formula & symmetry & system & method & remark & result \\
\hline
beta-Si3N4 & P63/m & Os on Si's site, net spin 0 μB at charge 0 and 1 μB at charge -1 & HISS & such values missed their lab check & Franck–Condon relaxation energy in charge state 0 after a vertical transition from charge state -1 0.88 eV; electron–phonon coupling strength (Huang–Rhys factor) in charge state 0, from the geometry of charge state -1 20; effective phonon energy at charge 0, 0/-1 configuration coordinate 37 meV; Franck–Condon relaxation energy in charge state -1 after a vertical transition from charge state 0 0.87 eV; electron–phonon coupling strength (Huang–Rhys factor) in charge state -1, from the geometry of charge state 0 20; effective phonon energy at charge -1, 0/-1 configuration coordinate 36 meV \\
monoclinic HfO2 & P21/c & Br on O's site, on the O site with 3 Hf neighbours at a mean 2.08 Å, net spin 0 μB at charge +1 and 1 μB at charge 0 & HISS & such values missed their lab check & Franck–Condon relaxation energy in charge state +1 after a vertical transition from charge state 0 1.06 eV; electron–phonon coupling strength (Huang–Rhys factor) in charge state +1, from the geometry of charge state 0 27; effective phonon energy at charge +1, +1/0 configuration coordinate 33 meV; effective phonon energy at charge 0, +1/0 configuration coordinate 30 meV \\
low quartz (SiO$_2$) & - & Ir atom occupying a Si lattice site, total magnetic moment 0 μB for q = +1 and 1 μB for q = 0, metastable configuration at q = 0 & HSE & such values missed their lab check & Franck–Condon relaxation energy in charge state +1 after a vertical transition from charge state 0 1.25 eV; electron–phonon coupling strength (Huang–Rhys factor) in charge state +1, from the geometry of charge state 0 46; effective phonon energy at charge +1, +1/0 configuration coordinate 21 meV; Franck–Condon relaxation energy in charge state 0 after a vertical transition from charge state +1 1.50 eV; electron–phonon coupling strength (Huang–Rhys factor) in charge state 0, from the geometry of charge state +1 46; effective phonon energy at charge 0, +1/0 configuration coordinate 27 meV \\
ZnGaInO$_4$ & P2/m, monoclinic & N atom occupying an O lattice site, cation-ordered cell, O site with 2 Ga + 2 Zn neighbours and average bond length 1.99 Å, M = 2 μB at charge +3, M = 1 μB at charge +2 & r²SCAN & one charge is never the lowest (negative U); the spin is unsure; from an extrapolated curve; such values missed their lab check & Franck–Condon relaxation energy in charge state +3 after a vertical transition from charge state +2 0.99 eV; electron–phonon coupling strength (Huang–Rhys factor) in charge state +3, from the geometry of charge state +2 41 \\
monoclinic Ga$_2$O$_3$ & - & Ni atom occupying a Ga lattice site, 6-coordinate Ga site, mean Ga–O bond length 2.00 Å, spin-only moments 0 μB (charge +1) and 1 μB (charge 0) & HSE & such values missed their lab check & Franck–Condon relaxation energy in charge state +1 after a vertical transition from charge state 0 1.00 eV; electron–phonon coupling strength (Huang–Rhys factor) in charge state +1, from the geometry of charge state 0 19; effective phonon energy at charge +1, +1/0 configuration coordinate 45 meV; Franck–Condon relaxation energy in charge state 0 after a vertical transition from charge state +1 1.03 eV; electron–phonon coupling strength (Huang–Rhys factor) in charge state 0, from the geometry of charge state +1 22; effective phonon energy at charge 0, +1/0 configuration coordinate 41 meV \\
4H-SiC & - & Ta interstitial defect, net magnetization 1 μB (q = 0), 0 μB (q = -1) & r²SCAN & such values missed their lab check & Franck–Condon relaxation energy in charge state 0 after a vertical transition from charge state -1 0.37 eV; electron–phonon coupling strength (Huang–Rhys factor) in charge state 0, from the geometry of charge state -1 6.6; effective phonon energy at charge 0, 0/-1 configuration coordinate 48 meV; Franck–Condon relaxation energy in charge state -1 after a vertical transition from charge state 0 0.32 eV; electron–phonon coupling strength (Huang–Rhys factor) in charge state -1, from the geometry of charge state 0 5.5; effective phonon energy at charge -1, 0/-1 configuration coordinate 50 meV \\
alpha-Al$_2$O$_3$ & R-3c, rhombohedral & P atom occupying an O lattice site, net magnetization 0 μB (q = +5), 1 μB (q = +4) & DD-r2SCAN & it has rearranged away from the named sites; an unsure charge correction; such values missed their lab check & Franck–Condon relaxation energy in charge state +5 after a vertical transition from charge state +4 1.43 eV; electron–phonon coupling strength (Huang–Rhys factor) in charge state +5, from the geometry of charge state +4 21; effective phonon energy at charge +5, +5/+4 configuration coordinate 61 meV; Franck–Condon relaxation energy in charge state +4 after a vertical transition from charge state +5 1.36 eV; electron–phonon coupling strength (Huang–Rhys factor) in charge state +4, from the geometry of charge state +5 19; effective phonon energy at charge +4, +5/+4 configuration coordinate 61 meV \\
wurtzite GaN & P6$_3$mc, hexagonal & Sc atom occupying a Ga lattice site adjacent to a N vacancy defect, net magnetization 0 μB (q = +1), 1 μB (q = 0) & HISS & such values missed their lab check & Franck–Condon relaxation energy in charge state +1 after a vertical transition from charge state 0 0.72 eV; electron–phonon coupling strength (Huang–Rhys factor) in charge state +1, from the geometry of charge state 0 21; effective phonon energy at charge +1, +1/0 configuration coordinate 30 meV; Franck–Condon relaxation energy in charge state 0 after a vertical transition from charge state +1 0.70 eV; electron–phonon coupling strength (Huang–Rhys factor) in charge state 0, from the geometry of charge state +1 20; effective phonon energy at charge 0, +1/0 configuration coordinate 30 meV \\